DFT results

Co3Pd2Ni3 in P3m1, Fe substituting for Ni (site 2 of 3), 16.7% Fe / PBEsol / density of electronic states g(E) within roughly 0.4 eV on either side of the Fermi level: 1.182 states/eV per atom / spin polarization near the Fermi level: -65.33 % / net spin magnetisation per cell: 17.51 Bohr magnetons / largest atomic spin magnetic moment: 2.609 Bohr magnetons
CrPd5Te in P4/mmm, No. 123, neutral missing Te atom (v_Te), periodic cell with 28 atoms / PBEsol+DMFT (remark: not the ground state) / max. long-lived d moment (PM state): 4.391 Bohr magnetons / largest unscreened (instantaneous) d-shell local moment: 4.471 Bohr magnetons
MoBiF6 in R-3 / MS-B86bl / largest atomic spin magnetic moment: 2.591 Bohr magnetons
HfZrN2 in P-6m2, (11-20) surface, 9.4 Å film / MACE-MPA-0 (machine-learned potential) / specific surface energy: 2.17 J m⁻²
CaZrGeO5 in P-1, No. 2, Lu substitutional on Zr (Lu_Zr) (site 2 of 2), 1 in every 4 substituted / r²SCAN / a-axis lattice constant: 5.576 angstrom / lattice parameter b: 5.822 angstrom / cell length c: 7.489 angstrom / mean distance between the dopant and its 6 nearest neighbours: 2.152 angstrom / relative change in mean atomic volume: 0.822 %
NiCu2Al in I-4m2, (100) surface, 5.4 Å film / r²SCAN / specific surface energy: 1.93 J m⁻²
Ag4In5 (1 0 0) surface in C2/m, No. 12, 15.0 Å thick film / HISS (remark: doubtful) / density of electronic states g(E) within roughly 0.2 eV on either side of the Fermi level: 0.355 states/eV per atom
Pt8Pd in I4/mmm, No. 139 / EAM (force field) / frequency of the lowest Γ-point optical mode (negative values denote imaginary frequencies): 83.58 cm-1